We ran vdW-DF-cx on As2S2Se (R-3m) and found that its theoretical band gap is 0.43 eV. In experiments on As2S2Se (amorphous), the optical gap is 2.1 eV.